Al4P3As (#38); PET-OMAD-S+D3(BJ) (machine-learned potential) (remark: without LO-TO splitting); maximum zone-center phonon frequency (no LO-TO splitting) 437 cm^-1